crystal	symmetry	theory	remark	conduction-band effective mass [m₀]
Ga2InAsS3	Cm	r2SCAN+rVV10	-	0.16
MgBeZn2Te4	No. 160	r2SCAN	-	0.15
Rb2HgTe	No. 225	r2SCAN	doubtful	0.41
LiLuS2	No. 166	HSE06	-	0.40